AgCsTe3 in C2/c, #15; strained cells' levels (r2SCAN, without spin-orbit coupling); electron DP constant 1.3 eV
SiTeS in Pbcm, #57, temperature: 600, bands: hse06, carriers: electrons, doping: 19; strained cells' levels (r2SCAN, without spin-orbit coupling); electron DP constant 1.8 eV
GaKSb4 in Pnma, #62; strained cells' levels (r2SCAN, without spin-orbit coupling); electron DP constant 3.9 eV
aragonite (CaCO3); strained cells' levels (r2SCAN, without spin-orbit coupling); electron DP constant 2.0 eV
Ga2Sr3O6 in I4/mmm, #139; strained cells' levels (r2SCAN, without spin-orbit coupling); electron DP constant 4.1 eV
Be4CsP3 in P4/mmm, #123; strained cells' levels (r2SCAN, without spin-orbit coupling); electron DP constant 3.5 eV
Sn2Mg2As3P in C2, #5, temperature: 900, bands: hse06, carriers: electrons, doping: 19; strained cells' levels (r2SCAN, without spin-orbit coupling); electron DP constant 4.3 eV
CdGeO3 in C2/c, #15; strained cells' levels (r2SCAN, without spin-orbit coupling); electron DP constant 4.2 eV